We ran r²SCAN on HSE06 geometries on the Ta_Hf–Al_Hf center in o-HfO2 (space group Pca21) (charge -1, spin 1/2, about C1 symmetry, nucleus: Hf with 7 O at 2.02 to 2.28 Å, 3.42 Å from the atom with the most spin) (remark: hardly checked against measurements for such a metal; the electron may be partly the host's own; the isotropic part lacks core polarization) and found that its isotropic ¹⁷⁷Hf hyperfine coupling a is 12.4 MHz and its axial ¹⁷⁷Hf hyperfine coupling b (A∥ = a + 2b) is 0.45 MHz.